Simulation summary

- YSc2In2N5 (Imm2): DFT (PBEsol) conduction-band effective mass 0.28 m_0
- Al6PAs5 (P3m1): GFN1-xTB (tight binding) C44 25.53 GPa, polycrystalline Poisson's ratio ν (Hill average) 0.312, HV (empirical estimate) 4.428 GPa, longitudinal sound speed in the polycrystalline material 5.437 km/s, aggregate shear-wave velocity VS 2.839 km/s, elastic Debye temperature θD 339.6 K
- LiNiZr2F11 (C2/m): PBE+U a 8.915 Å, unit-cell parameter b 6.639 Å, unit-cell edge length c 7.860 Å, lattice angle β of the conventional cell 117.1 degrees
- HfCoNiSi2 (I-4m2), biaxial ε∥ = +1.2%, (110) plane: PET-OMat-S (machine-learned potential) strain energy per atom 4.008 meV/atom, ⟨σ∥⟩ (tension positive) 3.983 GPa
- Pb3Ga5 (C222), using the Pb3Sn5 cell parameters: DFT (PBEsol) (remark: doubtful: a control may not isolate what it is meant to, or may not be quite as described) mean density of states in a window of roughly ±0.2 eV centred on EF 0.536 states/eV per atom
- Sn3Si4C5Ge2 (Cm): DFT (PBE) ΔHf 0.4 eV per atom
- AuVO2 (R-3m), ε_[0001] = +2.25%, uniaxial: PBE+D3(BJ) (remark: doubtful) unit-cell edge length c 23.85 Å
- MgTiCo6C2 (P4/mmm), ε_[100] = +1%, uniaxial: DFT (PBEsol) unit-cell edge length c 7.437 Å, density 7.239 g/cm^3, average nearest-neighbour interatomic distance 2.003 Å, minimum first-shell distance around Ti 2.546 Å, d_max from Ti to its first coordination shell 2.634 Å, mean transverse strain ε_trans -0.228 %
- GaN (P6_3/mmc): WC theoretical band-gap energy 1.3 eV [lab value: GaN (2H, P63mc): band gap = 3.39 eV (300 K)]
- cubic perovskite KMnF3, biaxial ε∥ = +2%, (001) plane: DFT (PBEsol) total magnetic moment per atom 0.0 μB/atom
- Sm2NiAl6Ge4 (R-3m): DFT (PBE) ΔHf -0.5 eV per atom
- SrHfTe6, 2D form: AM05 theoretical band-gap energy 0.0 eV
- CaSnCuO3 (P4mm): MACE-MPA-0 (machine-learned potential) (remark: doubtful: it includes the strain energy of another functional's geometry) ΔHf -1.6 eV per atom
- CdZnSn2O6 (R3): PBE0@PBE theoretical band-gap energy 3.4 eV
- Li6TaNbO16 (C2): SevenNet-l3i5 (machine-learned potential) lowest optical-branch frequency at the BZ center (negative for an imaginary mode) -57.44 1/cm
- cubic CoZrF6: DFT (PBEsol) degree of spin polarisation around EF -100 %, largest atomic spin magnetic moment 2.562 μB